Simulation summary

Compound & Symmetry & Functional & Reflectance (450 nm) [%] & Reflectance (550 nm) [%] & Reflectance (633 nm) [%] & Reflectance (650 nm) [%] \\
\hline
EuRh3B2 & P6/mmm & r2SCAN & 42 & 50 & 54 & 54 \\
Ca$_{3}$Ru$_{4}$Sn$_{4}$ & I-43m & r2SCAN & 45 & 38 & 49 & 50 \\
La4Pt2Ga5 & P2/m & r2SCAN & 49 & 55 & 61 & 62 \\
Mo$_{3}$Zn$_{3}$C & Fd-3m & r2SCAN & 54 & 54 & 55 & 56 \\